Calculated properties

## triclinic C₁₈H₁₀F₈ [P1̄]
r²SCAN+rVV10 shifted to the HSE06 gap results
refractive index at 589 nm (at 44° from a): 1.50
refractive index at 589 nm (at 16° from b): 1.81
refractive index at 589 nm (at 47° from a): 3.00

## La6Sn2ON [Fm-3m]
r²SCAN+rVV10 results
bulk modulus: 77 GPa